DFT results

crystal; space group; system; theory; remark; result
diamond cubic elemental silicon; No. 227; Be_Si center, charge -1, spin 1/2, about Cs symmetry, nucleus: Si with 1 Be at 2.21 Å and 3 Si at 2.35 to 2.38 Å, 3.64 Å from the atom with the most spin, mean of 2 alike; PBEsol on HSE06 geometries; probably depends on the cell's size; spin density integrated over the atom's Voronoi cell 0.023 electrons
Si–O bond scission of Si(OH)₂–O by HF together with HCl in water, cyclic Si(OH)₂O(SiH₂O) (cluster model for strained SiO₂); -; microsolvated by 3 additional H2O, c(preassociated etchant) = 1 mol/L, associative path; ωB97M-V/SMD//B3LYP-D4; this method missed its lab check; "Gibbs free energy of the reactant complex relative to the separated reactants at 25 °C 15.8 kJ mol⁻¹; G(TS1) − G(separated reactants) for Si–F formation at 25 °C 27.4 kJ mol⁻¹; relative Gibbs energy of the post-reaction complex (25 °C, separated reactants as zero) -107.9 kJ mol⁻¹"
C grain-boundary diffusion in fcc Ir along the Σ5 (310)[001] symmetric tilt boundary; -; -; r2SCAN; this method missed its lab check; segregation energy referenced to the solute's lowest-energy site in bulk Ir (negative values favor segregation) -1.92 eV
amorphous form of In₂O₃; -; In atom (bonded to 6 O at 2.09 to 2.54 Å) (the higher in coupling of 2 such), defect-free, melt-quenched sample 5; LAK on r2SCAN geometries; "such values missed their lab check, which had only other elements; a learned potential made the glass"; quadrupole coupling constant C_Q of ¹¹⁵In 280 MHz
zinc-blende ZnSe; -; Pt_Zn center, best-case growth conditions for incorporation, μ_Pt = -0.21 eV and μ_Zn = -1.12 eV with the elemental standard states as zero; r2SCAN with HSE06 band edges; not checked against measurements; "defect formation energy of the +2 charge state for E_F at the valence band edge 1.37 eV; defect formation energy of the +1 charge state for E_F at the valence band edge 1.33 eV; defect formation energy of the 0 charge state for E_F at the valence band edge 1.99 eV; defect formation energy of the -1 charge state for E_F at the valence band edge 3.69 eV; defect formation energy of the -2 charge state for E_F at the valence band edge 5.87 eV; formation energy for E_F in the middle of the band gap 1.99 eV"
slab model of the orthorhombic Pca21 ZrO₂ (101) surface (free-standing, 8 cation layers); -; polar c axis, 1 NH substituting for O per face in a 37 Å² surface cell; r2SCAN+rVV10; "not checked against measurements; the bare film is only metastable; it may have no barrier to the lower form; sensitive to the arrangement of H; only metastable"; ΔIP vs. bare film (bulk VBM reference, mean of both surfaces) -0.60 eV
hydroxylated α-cristobalite SiO₂(101) (single silanols, 4.9 OH/nm²); -; "gain peak (mostly the C-C stretch of CH3 bonded to C; the lower in wavenumber of 2 such) in the infrared difference spectrum (after less before, reacting groups only, field normal to the surface, 20 cm-1 line width) of the step O-H* + Hf(NEtMe)4 → O-Hf(NEtMe)3* + HNEtMe, cell area 1.6 nm²"; r2SCAN+rVV10; "not checked against measurements; the product may have lower forms"; ΔI_IR gained per cell (equal-height single line) 60 km/mol
Cl_O defect in a-In-Ga-Zn-O with a cation ratio of In:Ga:Zn = 2:1:2; -; site-averaged; HISS + transition-state theory with r2SCAN prefactors; "a learned potential made the glass; not checked against measurements; a lower hop is often missed; one hop doesn't show how mobile it is"; "log10 Γ for the lowest-barrier hop of Cl to another site, Γ in s⁻¹, q = +1, 100 °C -6.1; log10 Γ for the lowest-barrier hop of Cl to another site, Γ in s⁻¹, q = +1, 250 °C -0.8; log10 Γ for the lowest-barrier hop of Cl to another site, Γ in s⁻¹, q = +1, 400 °C 2.2"
boron nitride; -; B primary knock-on atom (PKA), h-BN structure, bonded to 3 N, 192-atom cell, 0 K, r2SCAN+rVV10 lattice parameters, PKA direction [-1 0.31 0.69 0.57] in four-index notation, 47° off-bond, 0.8 Å impact parameter on the N atom 4.0 Å ahead, individual trajectory, recoil energy 42.8 eV; r2SCAN molecular dynamics; -; "displacement of the primary knock-on atom from its lattice site at 22.73 fs 3.22 Å; displacement of the primary knock-on atom from its lattice site at 34.48 fs 3.33 Å; displacement of the primary knock-on atom from its lattice site at 50.63 fs 3.62 Å; displacement of the primary knock-on atom from its lattice site at 77.72 fs 4.14 Å; displacement of the primary knock-on atom from its lattice site at 113.78 fs 4.57 Å; displacement of the primary knock-on atom from its lattice site at 172.07 fs 4.08 Å"
HfZrO4; Pc; C on O's site next to Ta on Hf's site, polar orthorhombic phase, Hf and Zr in alternate (001) planes, charge -1, on the O site with 2 Hf at 2.12 to 2.24 Å and 2 Zr at 2.15 to 2.26 Å, atom: C with 1 Ta at 1.94 Å, 2 Zr at 2.15 to 2.22 Å and 1 Hf at 2.22 Å, part of the defect; PBEsol ΔSCF on r2SCAN geometries; such values missed their lab check; ΔE_B(C 1s) relative to C_O (q = -2) 0.61 eV
SiH3SiHSiH3 adsorbed on Ni-terminated δ-Ni2Si(100) (axes b < a < c) precovered with 5.7 Cl per nm²; -; 1.05 nm² cell; optB88-vdW//rev-vdW-DF2; the same calculation in rev-vdW-DF2 missed its lab check on clean surfaces; ΔE_form (ref. SiH₄(g) and H₂(g)) -1.32 eV
AlF₃/Rh(100); -; -; optB88-vdW//rev-vdW-DF2; the same calculation in rev-vdW-DF2 missed its lab check on binding energies; "ΔG of adsorption at 200 °C and a pressure of 10 Pa, harmonic adsorbate model -0.23 eV; ΔG of adsorption at 300 °C and a pressure of 10 Pa, harmonic adsorbate model 0.00 eV; ΔG of adsorption at 400 °C and a pressure of 10 Pa, harmonic adsorbate model 0.23 eV"
clean Al(111) surface; -; "surface Al atom (bonded to 9 Al, and to O of the adsorbate; level with the adsorbate-free surface's top heavy atom; one of 2 alike) beside reacted NO (split into N (on Al) and O (on Al)), coverage = 0.91/nm2"; PBEsol ΔSCF on r2SCAN+rVV10 geometries; "its lab check passed, but had no case like this; other products may be lower"; "BE(Al 2p3/2) relative to the Fermi edge with single-line experimental calibration 73.07 eV; XPS chemical shift of Al 2p3/2 from the substrate component 0.42 eV"
amorphous InGaZnO4 (cooled at 270 K/ps); -; O atom (neighbours Ga at 1.88 Å (which has 4 O), Ga at 2.04 Å (5 O), In at 2.22 Å (6 O), In at 2.49 Å (5 O)), defect-free, quenched sample 5, rearranged to a lower form, 1 eV broadening, energy scale calibrated to ZnO's measured peak; r2SCAN with a full core hole; "such values missed their lab check; a learned potential made the glass"; "leading-edge position of the O K-edge XAS at σ_abs = 0.25 Mb 532.03 eV; center of mass of the O K-edge XAS spectrum between 528 and 548 eV 538.49 eV; energy position of peak 1 of 2 in the O K-edge X-ray absorption near-edge structure 534.2 eV; energy of the 2nd of 2 peaks in the O K-edge XANES 536.5 eV"
ordered Mg₀.₂₅Zn₀.₇₅Se; No. 215; Bi_Mg center, ordered phase of the alloy; r2SCAN with HSE06 band edges + a polaron self-interaction correction; such peaks were too low in GaN; E_em (radiative h⁺ capture, initial charge 0) 1.32 eV
the reaction RuF5* → RuF4* + F* on Ru(0001) precovered with 11.8 F per nm²; -; 1.02 nm² cell; harmonic transition-state theory on RPBE//rev-vdW-DF2; "the barrier may be too high, as the path starts above the reactants' lowest state; may be too fast, as any rise to the separated fragments isn't counted"; log10(reaction probability per collision from the gas) at 300 °C, site blocking by the layer ignored -31.6
reaction Zr(CH3CH(CH2)CH3)Cl3* → Zr(CH3C(CH2)CH3)Cl3* + H* on Al-terminated D023-ZrAl3(110); -; -; RPBE//rev-vdW-DF2; this method puts whole depositions too far uphill; ΔE_rxn (species adsorbed separately) 0.19 eV
unsupported 6-cation-layer HfO₂ (010) slab cleaved from the antipolar Pbca phase; -; hkl for a 10.0 × 5.2 × 5.0 Å cell, ε_biax = -3%, bare; r2SCAN+rVV10; this method missed its lab check; "Δd_1,2/d_bulk (cation layers counted from the surface, average of both surfaces) 1.8 %; Δd_2,3/d_bulk (cation layers counted from the surface, average of both surfaces) 0.5 %"
In-Zn-O in the amorphous phase (In:Zn at. ratio 1:3); -; "O atom (bonded to 3 In and 1 Zn; 3.53 Å from the defect) at interstitial H (charge -1; as H on metal; nearest metals In at 1.8 Å, Zn at 2.5 Å, Zn at 2.6 Å, Zn at 2.7 Å and Zn at 3.2 Å)"; r2SCAN; "not checked against measurements; a learned potential made the glass; usually not the lowest form at this charge; without the cell's charged background, about 0.2 eV higher per unit of positive charge; with the core hole its sign may differ"; "initial-state contribution to the O 1s binding energy shift from the average over O atoms in the defect-free film -0.32 eV; change in the atom's initial-state O 1s binding energy on introducing the defect 0.05 eV"
Sn(CH₃)₄ + SiF₂ → Sn(SiF₂CH₃)(CH₃)₃ (insertion, gas phase); -; -; ωB97X-D3(BJ); -; "activation entropy at 298 K and 1 bar relative to the separated reactants on the singlet surface -166.3 J/(mol K); ΔZPE‡ (singlet, relative to separated reactants) 4.8 kJ mol⁻¹"
ruthenium monoaluminide; No. 221; O atom adsorption on the (110) surface, (5 4 -1) vicinal, unreconstructed, [1-11] step direction, terrace width 10.9 Å, 1 O/10.3 Å of step, O at step with 1 Al(edge) + 1 Ru(edge) + 1 Ru(terrace) neighbours; RPBE on rescaled PBEsol geometries; not checked against measurements; energy relative to the most stable terrace site -0.07 eV
P vacancy near the Al₂O₃/InP(001) (In-terminated) interface; -; 1.9 Å into the InP from interface 2, the lower cation-terminated (001) face of InP against Al2O3, at a site bonded to 4 In; HSE06; "one site in one model; one charge is only metastable; this method missed its lab check"; "thermodynamic charge-state transition energy (-1/-2) from the valence band top of InP 1.79 eV; conduction band minimum of InP minus the (-1/-2) charge transition level -0.47 eV; thermodynamic transition level ε(-1/-2) relative to the valence band maximum of amorphous Al₂O₃ 3.09 eV; (-1/-2) charge transition level below the CBM of amorphous Al₂O₃ 2.35 eV; thermodynamic charge-state transition energy (-2/-3) from the valence band top of InP 1.76 eV; conduction band minimum of InP minus the (-2/-3) charge transition level -0.44 eV"
amorphous 3:1:1 indium-gallium-zinc oxide; -; "O atom (bonded to 3 In; to 4 In without the defect; 3.30 Å from the defect) at an O vacancy holding one H (charge +1; as H on metal; the missing O was bonded to 2 In, 1 Ga and 1 Zn; nearest metals Ga at 1.7 Å, In at 2.2 Å, In at 2.3 Å, Zn at 2.7 Å and Ga at 3.2 Å)"; r2SCAN; "not checked against measurements; a learned potential made the glass; includes a lasting rearrangement of the glass; without the cell's charged background, about 0.2 eV higher per unit of positive charge; with the core hole its sign may differ"; "initial-state contribution to the O 1s binding energy shift from the average over O atoms in the defect-free film 0.10 eV; change in the atom's initial-state O 1s binding energy on introducing the defect -0.30 eV"
rearranged form of amorphous Si3N4 with F and NH; -; one impact of a neutral 5 eV O atom, incident along the normal, aimed at a point 0.1 Å from the highest Si atom, on a line that passes 0.69 Å from F 0.6 Å above the top and 0.10 Å from Si 0.8 Å below the top, slab at 0 K, depths below the host's highest atom, negative above it; r2SCAN molecular dynamics; "the total energy wasn't well conserved; one trajectory, not a mean; a learned potential made the glass"; "projectile kinetic energy at 67.2 fs 0.95 eV; projectile kinetic energy at 70.2 fs 0.38 eV; projectile kinetic energy at 121.2 fs 0.42 eV; projectile kinetic energy at 143.7 fs 0.31 eV; projectile kinetic energy at 181.2 fs 0.40 eV; projectile kinetic energy at 257.7 fs 0.22 eV"
zirconium disilicide; No. 63; gallium diffusion via vacancies, substitutional on the Si site, bound to V_Si, lattice parameters c < a < b; r2SCAN; -; "net atomic charge of Ga from Bader analysis, lowest-energy state -0.28 e; magnetic moment of Ga in the lowest-energy state 0 μ_B; relaxation volume in the lowest-energy state -3.2 Å³; d_min(Ga-Si) in the lowest-energy configuration 2.61 Å; d_min(Ga-Zr) in the lowest-energy configuration 2.85 Å"
bare Cu(111); -; "Br atom (bonded to 3 Cu of the surface; one of 2 alike) of reacted GaBr3 (split into BrGa (on Cu) and 2 × Br (on Cu)), coverage 1.14 per nm²"; r2SCAN ΔSCF on r2SCAN+rVV10 geometries; "its lab check passed, but had no case like this; other products may be lower"; BE(Br 3d5/2) relative to the Fermi edge with single-line experimental calibration 68.67 eV
gas-phase abstraction Rh(EtCp)(chd) + F → Rh(cyclo[CH2CHCHCHCHCH])(EtCp) + HF; -; chd: 1,3-cyclohexadiene; PBE0-D3(BJ)//ωB97X-D3(BJ); the same calculation in ωB97M-V missed its lab check on transition metals' reaction enthalpies; ΔH_rxn at 298 K -214.7 kJ mol⁻¹
2H-tungsten(IV) selenide; No. 194; P_Se–Re_W center, 2H polytype, at the measured lattice, charge 0, atom: Se with 1 Re at 2.51 Å, 2 W at 2.52 to 2.53 Å and 1 P at 3.22 Å, 2.5 Å from the defect; r2SCAN ΔSCF; such values missed their lab check, which had only other elements; "Se 3d core-level shift (CLS) referenced to the ideal bulk crystal 0.17 eV; Se 3d initial-state CLS vs. defect-free bulk 0.21 eV; final-state contribution to the Se 3d core-level shift relative to the perfect crystal -0.04 eV"
amorphous 1:1:2 indium-gallium-zinc oxide; -; "O atom (bonded to 1 Ga and 3 Zn; 2.67 Å from the defect) at an O vacancy (charge +2; the missing O was bonded to 4 Zn; nearest metals Zn at 1.9 Å, Zn at 2.2 Å, Zn at 2.4 Å, Zn at 2.7 Å and Zn at 2.9 Å)"; r2SCAN; "not checked against measurements; a learned potential made the glass; without the cell's charged background, about 0.2 eV higher per unit of positive charge; with the core hole its sign may differ"; "initial-state contribution to the O 1s binding energy shift from the average over O atoms in the defect-free film 0.61 eV; change in the atom's initial-state O 1s binding energy on introducing the defect 0.33 eV"
amorphous GeO2; -; one HF molecule, at one cell's lowest site, centred 2.63 Å from the nearest atom of the undisturbed glass, closest contact H to O 1.72 Å; PBE0-D3(BJ) on r2SCAN+rVV10 geometries; "not checked against measurements; a learned potential made the glass"; E_sol (vs. free gas, < 0 if bound) -0.61 eV
Sr adatom on free-standing 1L 1H-WS₂ with one top-face S atom exchanged for O; -; -; RPBE on r2SCAN+rVV10 geometries; the same calculation in r2SCAN+rVV10 missed its lab check; "binding energy at the most stable site, relative to the free atom (positive = bound) 0.84 eV; energy of the transition state for crossing the sheet, with the free atom as zero 7.62 eV; energy relative to an adatom on the pristine sheet at its deepest site -0.60 eV; transition-state energy for passing through the sheet, relative to an adatom on the pristine sheet 7.85 eV"
[Ti(C₆H₄O₂)₂(OH)₂]²⁻ in aqueous solution; -; "octahedral, singlet, ligand bound by 4 phenolic O; ligand, in any protonation state: catecholate"; ωB97M-V/SMD//B3LYP-D4 with 12 explicit outer waters; -; sum of IAO charges on the outer-shell water molecules -0.63 e